Calculated properties

hydroxylated m-ZrO₂(1̄11) at a bridging OH coverage of 4.5 nm⁻², surface Zr atom (bonded to 8 O; 1.9 Å below the adsorbate-free surface's top heavy atom) beside intact adsorbed BCl3, coverage 0.75 per nm²
functional: PBEsol ΔSCF on r2SCAN+rVV10 geometries
remark: its lab check passed, but had no case like this; its calibration, in a metal, may not carry over; a bond of the surface opens; less sure for a transition metal in a compound
Zr 3d5/2 core ionization energy (relative to the vacuum level of the surface with no adsorbate, calibrated using one experimental peak): 185.98 eV